First-principles data

Calculations on trigonal Fe$_3$Co$_2$Pt in #164 with MACE-MPA-0 (machine-learned potential) yield an elastic tensor component C$_{44}$ of 57.60 GPa. With PET-MAD-S 1.6 (machine-learned potential), we obtain for rhombohedral SiGe in #166 (with the lattice vectors of SiSn) an elastic tensor component C$_{44}$ of 35.60 GPa. With GGA-PBEsol, we obtain for tetragonal CdTiCo$_6$C$_2$ in #123 an elastic tensor component C$_{44}$ of 87.77 GPa. With GFN1-xTB (tight binding), we obtain for hexagonal SnGe in #186 an elastic tensor component C$_{44}$ of 19.27 GPa, a Poisson's ratio (Hill) of 0.336, an empirically estimated Vickers hardness of 3.620 GPa, a polycrystalline longitudinal elastic wave velocity v$_l$ of 4.154 km s⁻¹, a v$_t$ (polycrystal) of 2.066 km s⁻¹ and a Debye temperature from elastic constants of 226.5 K. Calculations on InAlN2 in P3m1 with MACE-MPA-0 (machine-learned potential) yield an elastic tensor component C$_{44}$ of 53.35 GPa, a Poisson's ratio (Hill) of 0.303, an empirically estimated Vickers hardness of 9.998 GPa, a polycrystalline longitudinal elastic wave velocity v$_l$ of 6.625 km s⁻¹, a v$_t$ (polycrystal) of 3.523 km s⁻¹ and a Debye temperature from elastic constants of 495.7 K. Calculations on tetragonal TaAs in #109 with GGA-PBEsol yield an elastic tensor component C$_{44}$ of 88.75 GPa. With GGA-PBE, we obtain for rhombohedral Sn$_2$SSe in #166 an elastic tensor component C$_{44}$ of 43.69 GPa, a Poisson's ratio (Hill) of 0.254, a polycrystalline longitudinal elastic wave velocity v$_l$ of 4.068 km s⁻¹, a v$_t$ (polycrystal) of 2.336 km s⁻¹ and a Debye temperature from elastic constants of 259.5 K. With MACE-MPA-0 (machine-learned potential), we obtain for rhombohedral Pt$_3$CuAl$_4$ in #146 an elastic tensor component C$_{44}$ of 58.78 GPa. Calculations on rhombohedral Al$_2$TeSe in #160 with PET-OMat-S+D3(BJ) (machine-learned potential) yield an elastic tensor component C$_{44}$ of 8.13 GPa and a Poisson's ratio (Hill) of 0.251. Calculations on monoclinic Co$_3$Pt$_2$Si$_{10}$ in #12 with MACE-MPA-0 (machine-learned potential) yield an elastic tensor component C$_{44}$ of 46.51 GPa, a Poisson's ratio (Hill) of 0.374, a polycrystalline longitudinal elastic wave velocity v$_l$ of 5.940 km s⁻¹, a v$_t$ (polycrystal) of 2.663 km s⁻¹ and a Debye temperature from elastic constants of 368.6 K. With GGA-PBE, we obtain for cubic SnC$_7$ in #215 an elastic tensor component C$_{44}$ of 207.3 GPa, a Poisson's ratio (Hill) of 0.204, an empirically estimated Vickers hardness of 29.48 GPa, a polycrystalline longitudinal elastic wave velocity v$_l$ of 10.08 km s⁻¹, a v$_t$ (polycrystal) of 6.147 km s⁻¹ and a Debye temperature from elastic constants of 1004 K. With SevenNet-l3i5 (machine-learned potential), we obtain for rhombohedral Ge$_2$S$_3$Te in #166 an elastic tensor component C$_{44}$ of 18.31 GPa, a Poisson's ratio (Hill) of 0.318, a polycrystalline longitudinal elastic wave velocity v$_l$ of 3.774 km s⁻¹, a v$_t$ (polycrystal) of 1.950 km s⁻¹ and a Debye temperature from elastic constants of 230.3 K.